Calculated properties

| formula | symmetry | case | functional | substitution energy E_sub [eV] |
|---|---|---|---|---|
| Sn2GeSi9 | #1 | P_Sn defect (next to 2 Ge and 2 Si), 1 out of 4 | PET-OMAD-S (machine-learned potential) | 0.0 |